First-principles data

Compound & Space group & Theory & Electronic part of the relative permittivity at the r²SCAN level \\
\hline
RbSr$_2$NCl$_2$ & P$\bar{3}$m1, trigonal & DFT (r2SCAN) & 3.63 \\